Formula	Case	Theory	Remark	O 1s binding energy (referenced to the vacuum level of the adsorbate-free surface, calibrated to one measured line) [eV]	EB(O 1s) − EB(substrate O 1s) [eV]
α-cristobalite SiO2(101) slab with single (Q3) silanols at a coverage of 4.9 nm⁻²	surface O atom (bonded to Si, and to Mo of the adsorbate; 0.3 Å below the adsorbate-free surface's top heavy atom) beside the adsorbed product of the step O-MoCl2(OH)2* + H2O → O-MoCl(OH)3* + HCl (earlier: MoCl5 binds at O-H and loses Cl as HCl, then H2O replaces the grafted group's Cl with OH, releasing HCl (twice)), coverage 0.61 × 10¹⁴ cm⁻²	HSE06 ΔSCF on r2SCAN+rVV10 geometries	its lab check passed, but had no case like this; the product may have lower forms	536.59	-1.36